rev-vdW-DF2 run on GeSiCSn (R3m, no. 160) finished: density of states within about 0.2 eV of the Fermi level = 0.373 states/eV per atom, mean Fermi velocity = 8.405 10⁵ m/s
AM05 run on CoCrS2Br2, sheet finished: density of states within about 0.2 eV of the Fermi level = 0.252 states/eV per atom, spin polarisation near the Fermi level = 22.71 %, largest spin moment on one atom = 2.714 μB
DFT-PBEsol run on HfTiN2 (P4/mmm), +3.6% shear strain between [100] and [001] finished: density of states within about 0.2 eV of the Fermi level = 0.399 states/eV per atom, mean Fermi velocity = 7.480 10⁵ m/s
DFT-PBEsol run on Ir4GeSi3 (R3, no. 146) (remark: doubtful) finished: density of states within about 0.2 eV of the Fermi level = 0.099 states/eV per atom
PW91 run on PbGa2Te4, free-standing 2D crystal finished: density of states within about 0.2 eV of the Fermi level = 0.260 states/eV per atom
DFT-PBEsol run on Ag3Zn3CdSn (Pmm2, no. 25), biaxially strained by +1.6% in the (100) plane (remark: doubtful: the k-mesh, or the interpolation on it, may be too coarse) finished: density of states within about 0.2 eV of the Fermi level = 0.285 states/eV per atom
DFT (LDA) run on RuCu2Al6 (I4/mmm, no. 139), under 1.5 GPa finished: density of states within about 0.2 eV of the Fermi level = 0.414 states/eV per atom
BLYP run on CsCl-type RuSi (Pm-3m, no. 221), using the RuAl cell parameters (remark: doubtful) finished: density of states within about 0.2 eV of the Fermi level = 0.151 states/eV per atom
DFT-PBEsol run on cubic Laves phase LuAl2 (Fd-3m), on the lattice of ScAl2 finished: density of states within about 0.2 eV of the Fermi level = 0.617 states/eV per atom
LAK run on Se (C2/m, no. 12), under 1 GPa (remark: doubtful) finished: density of states within about 0.2 eV of the Fermi level = 0.091 states/eV per atom
DFT (LDA) run on WB2 (R-3m) finished: density of states within about 0.2 eV of the Fermi level = 0.296 states/eV per atom
rSCAN run on LuNi2B2C (I4/mmm, no. 139) finished: density of states within about 0.2 eV of the Fermi level = 0.495 states/eV per atom